Simulation summary

Crystal & Symmetry & Theory & E$_{inv}$ (r2SCAN, negative for inverted bands) [eV] \\
\hline
GaAsSe & R-3m & r2SCAN with spin-orbit coupling & 0.59 \\